DFT results

Ni3InAl2(110) surface [P4/mmm], 4.1 Å thick / r2SCAN+rVV10 (remark: doubtful: it includes the strain energy of another functional's geometry) / specific surface energy 1.77 J m-2
Pb2SeTe [C2/m], (010) surface, 11.1 Å film / HSE06 / specific surface energy 0.37 J m-2
ScAsTe [P4/nmm], (100) surface, 7.8 Å film / r2SCAN / specific surface energy 0.69 J m-2
HfTiGe(10-10) surface [P-62m], 6.1 Å thick / r2SCAN / specific surface energy 2.41 J m-2
anticotunnite Li2O(010) surface, 7.7 Å thick / r2SCAN+rVV10 (remark: doubtful: it includes the strain energy of another functional's geometry) / specific surface energy 1.10 J m-2
LiTbSe2(10-10) surface [R-3m], 4.7 Å thick / PBEsol / specific surface energy 0.69 J m-2
Tl2PtCl5Br(100) surface [I4mm], 10.4 Å thick / PBEsol / specific surface energy 0.09 J m-2
IrAl3(0001) surface [P6_3/mmc], 15.5 Å thick / rMS-RPBEl / specific surface energy 1.59 J m-2